compound	case	method	remark	result
polar orthorhombic (Pca21) HfO2 with Si on 6.25% of the cation sites and Ti on 6.25% of the cation sites	stress-free, one quasi-random Hf28Si2Ti2O64 cell	r²SCAN+rVV10	the polar phase is strongly distorted	effective coordination number of Si 4.9; average bond length of Si 1.762 Å; effective coordination number of Hf 6.3; average bond length of Hf 2.108 Å; effective coordination number of Ti 5.4; average bond length of Ti 1.951 Å
silicon-doped Hf0.75Zr0.25O2, antipolar orthorhombic phase (Pbca), dopant concentration 6.25% of cation sites	stress-free, one quasi-random Hf23Zr7Si2O64 cell	r²SCAN+rVV10	-	effective coordination number of Si 4.6; average bond length of Si 1.762 Å; effective coordination number of Hf 6.8; average bond length of Hf 2.129 Å; effective coordination number of Zr 6.8; average bond length of Zr 2.145 Å